Calculated properties

Calculations on Pt2Ni2CuRu3 [Fmmm, No. 69] (-2% (001) biaxial strain) with DFT (r2SCAN) yield an electronic density of states near the Fermi level (within about 0.2 eV) of 1.328 states/eV per atom, an elastic strain energy of 10.55 meV per atom and an average in-plane stress (σ_xx + σ_yy)/2 (tensile > 0) of -7.039 GPa.
With TPSS, we obtain for Rh3Ru [Pm-3m, No. 221] an electronic density of states near the Fermi level (within about 0.2 eV) of 1.214 states/eV per atom and an average Fermi velocity of 5.125 10⁵ m/s.
With hybrid DFT (HSE06), we obtain for Ti2IrNiCu2Al2 [P-4m2, No. 115] an electronic density of states near the Fermi level (within about 0.2 eV) of 0.478 states/eV per atom.
Calculations on TaPdS2 [R-3m] (on the lattice of VPdS2) with AM05 yield an electronic density of states near the Fermi level (within about 0.2 eV) of 0.262 states/eV per atom and an average Fermi velocity of 5.963 10⁵ m/s.